DFT results

K2TeCl4I2 in I4/mmm, at 4.5 GPa
functional: HSE06 hybrid DFT
calculated band gap: 1.83 eV

HfTaPd$_{10}$ in C2/m, No. 12
functional: DFT-LDA
calculated band gap: 0.00 eV

ZrGa7 in Fm-3m
functional: DFT-LDA
calculated band gap: 0.00 eV

FrScSe$_{2}$ in R$\bar{3}$m, No. 166
functional: HSE06 hybrid DFT
calculated band gap: 2.25 eV

AlB3P4 in Cm, -0.8% biaxial strain in the (010) plane
functional: HSE06 hybrid DFT
calculated band gap: 1.32 eV

ZrHfS$_{3}$Te in P3m1, No. 156
functional: HSE06 hybrid DFT
calculated band gap: 0.00 eV

CaCd2In in Fm-3m, on the lattice of CaAg2In
functional: DFT-LDA
calculated band gap: 0.00 eV

Rb$_{2}$AlGaSiGe in Cm, No. 8
functional: HSE06 hybrid DFT
calculated band gap: 0.62 eV

Cu$_{2}$ZnGeTe$_{4}$ in I$\bar{4}$, No. 82, (110) biaxial strain, ε = -0.5%
functional: r2SCAN meta-GGA
remark: doubtful: the gap is so narrow that the bands may be crossed or inverted
calculated band gap: 0.03 eV

Mo3SSe4Te in Cm, -2.4% biaxial strain in the (100) plane
functional: HSE06+D3(BJ)
calculated band gap: 1.31 eV

Ag$_{3}$SF in R3, No. 146
functional: rev-vdW-DF2
calculated band gap: 0.41 eV

Cd5SnS4Te2 in P3m1, on the lattice of Cd5ZnS4Te2
functional: LAK
calculated band gap: 0.77 eV

IrB in P6$_{3}$/mmc, No. 194
functional: SOGGA
calculated band gap: 0.00 eV

LaLuS$_{2}$ in R$\bar{3}$m, No. 166
functional: HSE06 hybrid DFT
calculated band gap: 0.00 eV

AlGa$_{2}$P$_{2}$Sb in Cm, No. 8, (100) biaxial strain, ε = -2%
functional: HSE06 hybrid DFT
calculated band gap: 1.14 eV

Ga$_{7}$As$_{5}$Sb$_{2}$ in I$\bar{4}$m2, No. 119, constrained to the Al$_{7}$As$_{5}$Sb$_{2}$ lattice
functional: vdW-DF3-opt1
calculated band gap: 0.00 eV

SrAg$_{2}$PbGe in C2, No. 5
functional: HSE06 hybrid DFT
calculated band gap: 0.00 eV

YInS$_{3}$ in Cmc2$_{1}$, No. 36, constrained to the ScInS$_{3}$ lattice
functional: DD-r²SCANH
calculated band gap: 3.27 eV

Li5AgSb2O8 in P-4
functional: AM05
calculated band gap: 0.43 eV

VPd$_{2}$Zn in P4/mmm, No. 123, constrained to the VPd$_{2}$Au lattice
functional: LDA+SOC
calculated band gap: 0.00 eV

Sc$_{2}$O$_{3}$ in Immm, No. 71
functional: HSE06 hybrid DFT
calculated band gap: 5.06 eV
experiment: Sc2O3 (cubic, Ia-3): band gap = 6.0 eV

MgHf$_{2}$C in P6$_{3}$/mmc, No. 194, constrained to the MgTi$_{2}$C lattice
functional: HSE06 hybrid DFT
calculated band gap: 0.00 eV

CuSi2P3 in Imm2, at 3 GPa
functional: r2SCAN meta-GGA
calculated band gap: 0.00 eV

CsInSe$_{2}$ in I$\bar{4}$m2, No. 119
functional: HSE06 hybrid DFT
calculated band gap: 1.99 eV
experiment: CsInSe2 (phase not stated): band gap = 2.81 eV

AlGaS$_{2}$Te in Cc, No. 9
functional: HSE06 hybrid DFT
calculated band gap: 2.98 eV

NaGaO$_{2}$ in I$\bar{4}$2d, No. 122
functional: RS-DDH
calculated band gap: 5.96 eV

HRhS$_{2}$ in Pmn2$_{1}$, No. 31
functional: DD-RSH-CAM
calculated band gap: 1.51 eV

Sc6Bi2SbS3 in C2/m
functional: HSE06 hybrid DFT
calculated band gap: 0.00 eV

Zr$_{3}$C$_{2}$N in P$\bar{3}$m1, No. 164
functional: rev-vdW-DF2
calculated band gap: 0.00 eV

Pb3SnS4 in R-3m, at 2 GPa
functional: GW (G0W0@r²SCAN)
calculated band gap: 0.39 eV

CdHgZn2Se4 in P-42m
functional: CAM-B3LYP
calculated band gap: 3.66 eV

CoMo$_{3}$ in Immm, No. 71
functional: r2SCAN meta-GGA
calculated band gap: 0.00 eV